DFT results

compound	symmetry	functional	heat of formation [eV/atom]
orthorhombic ZnMg2SSe2	Imm2, No. 44	PBEsol	-1.07
Ca2Zn3Se5	R3m	PBEsol	-1.02